Computed values

Crystal & Space group & System & Theory & Remark & Result \\
\hline
Ru(0001), with a full layer of H in fcc hollows & - & recoil ejection of H from the surface, kick along the outward normal to the H atom, which has 3 H-Ru bonds to the surface and is outermost, 1.01 nm² cell at 0 K & r2SCAN molecular dynamics & not checked against measurements & estimated outward kinetic energy of the ejected H atom after a recoil of 2.982 eV 0.07 eV; estimated outward kinetic energy of the ejected H atom after a recoil of 4.357 eV 1.45 eV \\
2H-MoS2 & - & carbon interstitial (C_{i}) & HSE06 & - & closest carbon–sulfur distance, charge state -1 1.64 angstrom; closest carbon–sulfur distance, charge state -2 1.66 angstrom \\
NiAl & Pm-3m, cubic & nickel-site cobalt (Co_{Ni}) & RPBE on r2SCAN geometries & - & Co site moment, m(Co) 0.0 μB \\
amorphous In-Ga-Zn oxide (In:Ga:Zn = 1:3:2) & - & Ga atom (neighbours O at 1.81, 1.85 and 1.85 Å; H at 1.64 Å; nearest metal Ga at 3.06 Å; 1.64 Å from the defect) at an O vacancy holding two H (charge 0; as two H on metals; the missing O was bonded to 2 Ga and 1 Zn; nearest metals Ga at 1.7 Å, Zn at 2.0 Å, Ga at 2.0 Å, Ga at 3.1 Å and In at 3.4 Å) & LAK ΔSCF on r2SCAN geometries & not checked against measurements; a learned potential made the glass & E_B(Ga 2p) − ⟨E_B(Ga 2p, defect-free film)⟩ 0.00 eV \\
aqueous Si-Si bond oxidation reaction Si(OH)3-SiH3 + Br2 (cluster model of silicon) & - & 3 further explicit waters, etchant at 1 mol/L, one-step oxidation & LC-ωPBE-D3(BJ)/SMD//B3LYP-D4 & this method missed its lab check; a structure keeps a stray imaginary mode & ΔG of the reactant complex vs. separated reactants (25 °C) 24.7 kJ/mol \\
Si-Ge bond oxidation in SiGe (modeled as a SiH2(GeH3)-GeH3 cluster) by peracetic acid (PAA) in aqueous solution & - & 3 further explicit waters, etchant at 1 mol/L, one-step oxidation & ωB97M-V/SMD//B3LYP-D4 & this method missed its lab check & electronic energy of the reactant complex relative to the isolated reactants -29.1 kJ/mol; electronic energy of the transition state relative to the separated reactants (Si-O forms, Ge-O forms, Si-Ge breaks, O-O breaks and H transfer) 64.9 kJ/mol; electronic energy of the product complex relative to the isolated reactants -463.3 kJ/mol \\
gaseous 1,3,5-C6H3F3 & - & name: 1,3,5-trifluorobenzene & binary-encounter-Bethe (BEB) theory on Hartree-Fock orbitals with an ωB97M-V threshold & not checked against measurements & incident electron energy at maximum ionization cross section 94 eV \\
dissociation of adsorbed HCOOH into adsorbed CHOH and O on W(110) & - & - & optB88-vdW//rev-vdW-DF2 & not checked against measurements & surface reaction energy ΔE, each adsorbate in its own cell -1.18 eV \\
Ga2O3 & C2/m, monoclinic & β-gallia-type structure, axes b < c < a, β = 104°, in tension along [001], other stresses relaxed & RPBE & - & true stress in tension at 1% strain 2.03 GPa; true stress in tension at 2.5% strain 4.99 GPa; true stress in tension at 5% strain 9.47 GPa; true stress in tension at 7.5% strain 13.5 GPa; true stress in tension at 8.8% strain 15.1 GPa; true stress in tension at 10% strain 16.6 GPa \\
amorphous SiO2 capped with amorphous HfO2 & - & Si atom (bonded to 3 O at 1.58 to 1.62 Å and 1 F at 1.63 Å; bonded to the added F; 1.4 Å into the amorphous SiO2 from the interface) at an O vacancy with added F (charge +1; 0.1 Å into the amorphous HfO2 from the interface) in a stack & HSE06 ΔSCF & atoms' shifts narrowly missed their lab check; one small model of the interface; the frozen core made Si's shifts 12% too large in test molecules & defect-induced shift in the Si 2p binding energy of the same atom 1.68 eV \\
polar Pca2₁ phase of Hf0.5Zr0.5O2 with 12.5 cat.% Bi and compensating vacancies on 3.12% of O sites & - & stress-free, one quasi-random Hf14Zr14Bi4O62 cell & r2SCAN+rVV10 & - & mass density 8.377 g/cm^3; effective polar phonon frequency ω_eff 282 cm^-1 \\
amorphous In-Ga-Zn oxide (In:Ga:Zn = 10:1:1) & - & O atom (bonded to 4 In at 2.15 to 2.29 Å), defect-free, quenched sample 1 & HSE06 on r2SCAN geometries & such values missed their lab check; a learned potential made the glass & ¹⁷O QCC (C_Q) 1.20 MHz \\